{"compound": "F6LiRu", "space_group": "No. 149", "system": "under biaxial strain of +3% in the (11-20) plane, other dimensions fixed", "method": "BLYP", "net magnetic moment μ [Bohr magnetons per atom]": 0.38}
{"compound": "CoIrRh2", "space_group": "No. 119", "method": "r2SCAN", "lowest zone-center optical phonon frequency (negative if imaginary) [cm⁻¹]": 167.5}